First-principles data

SnPbCd<sub>2</sub>Br<sub>4</sub>I<sub>4</sub> (P-1) by B3LYP => theoretical electronic band gap 3.27 eV
Nb2C (P-3m1), +2.4% shear strain between [1-100] and [11-20] by HSEsol => N(E) within ~0.2 eV of E<sub>F</sub> 0.226 states/eV per atom, average electron speed at the Fermi level 3.757 10⁵ m/s, E<sub>strain</sub> 3.294 meV per atom, shear stress τ 3.415 GPa
FeCoC (P2/m), spins up-down-up-down by LDA => magnetic moment per atom 0.00 μB per atom
BaAl<sub>2</sub>Ga<sub>2</sub>O<sub>7</sub> (P6<sub>3</sub>/m), at 4.5 GPa by RS-DDH => theoretical min. direct gap 7.274 eV